formula, system, method, remark, result
cubic SrTiO3, gold-for-titanium substitution, DD-RSH-CAM, -, "nearest-neighbour Au–O distance, charge state +1 1.95 Å; off-center distance of the Au dopant, charge state +1 0.00 Å; nearest-neighbour Au–O distance, charge state -1 1.98 Å; off-center distance of the Au dopant, charge state -1 0.01 Å; nearest-neighbour Au–O distance, charge state -2 2.10 Å; off-center distance of the Au dopant, charge state -2 0.02 Å"
"hydrogenated amorphous silicon, with 10% H (modelled as H12Si108)", "reaction Si-Si + CH3OH → Si-OCH3 + H-Si of one molecule with one Si-Si bond, lowest found in a search over such bonds", r2SCAN on r2SCAN+rVV10 geometries, "barely checked against measurements; a learned potential made the glass; some cells of the glass have a lower form; probably about 0.2 eV too low, to judge by coupled cluster on molecules", energy of the activated complex relative to the free gas and the bare glass 0.93 eV
"initially bare Ag(111), after adsorbing 13.9 H per nm²", "removal of one surface atom as Ag(g), 0.86 nm² cell", RPBE//r2SCAN+rVV10, not checked against measurements; an upper bound, "E_rem, lowest value among the sites found, any ligands sourced from the surface 2.14 eV"
a-SiO2 on a-InGaZnO4, In atom (bonded to 5 O at 1.96 to 2.47 Å; 5.2 Å from the defect's centre; 0.3 Å into the amorphous SiO2 from the interface) at an O vacancy with added N (charge +5; 0.9 Å into the amorphous InGaZnO4 from the interface) in a stack, HSE06 ΔSCF, atoms' shifts narrowly missed their lab check; one small model of the interface; includes a wider rearrangement of the stack; an unsure alignment; atoms move off their sites; includes this model's interface dipole, In 3d XPS peak shift toward higher binding energy from the average position inside the amorphous InGaZnO4 before the defect is introduced 1.49 eV